Computed values

monoclinic La₂YLuO₆ in Cm | DFT (PBE) | average bond length from La to its 7 closest atoms 2.519 Å | average bond length from Y to its 7 closest atoms 2.405 Å